TaPdCu (#187) / r2SCAN / states at the Fermi level per eV per atom of its element (Ta 5d) 1.22 / states at the Fermi level per eV per atom of its element (Pd 4d) 0.33 / states at the Fermi level per eV per atom of its element (Cu 3d) 0.11
Zr2MnPd9 (P4/mmm) / r2SCAN / states at the Fermi level per eV per atom of its element (Zr 4d) 0.30 / states at the Fermi level per eV per atom of its element (Mn 3d) 0.17 / states at the Fermi level per eV per atom of its element (Pd 4d) 0.16
Zr4Zn3Al (P4/mmm) / r2SCAN / states at the Fermi level per eV per atom of its element (Zr 4d) 0.92 / states at the Fermi level per eV per atom of its element (Zn 3d) 0.011 / states at the Fermi level per eV per atom of its element (Al 3p) 0.16
Ca2Co12P7 (#174) / r2SCAN / states at the Fermi level per eV per atom of its element (Ca 3d) 0.11 / states at the Fermi level per eV per atom of its element (Co 3d) 0.29 / states at the Fermi level per eV per atom of its element (P 3p) 0.10